Formula	System	Functional	Remark	Result
OH-terminated α-cristobalite SiO₂(101) bearing 4.9 single Si–OH groups per square nanometer	surface O atom (bonded to 2 Si, and to C of the adsorbate; 1.8 Å below the adsorbate-free surface's top heavy atom) beside intact adsorbed CH2, surface coverage 0.61 nm⁻²	r²SCAN on r²SCAN+rVV10 geometries	at best metastable, as a reacted form is lower	Bader effective charge of oxygen in the ground state -1.46 e; final-state partial charge on O from Bader analysis, including the charge of the core hole -0.87 e
sapphire (Al₂O₃)	Co(Al) defect, charge 0, atom: O with 3 Al at 1.86 to 1.98 Å and 1 Co at 1.93 Å, 1.9 Å from the defect	r²SCAN	-	ground-state partial charge on oxygen from Bader analysis -1.50 e; change in O Bader charge relative to the perfect crystal 0.17 e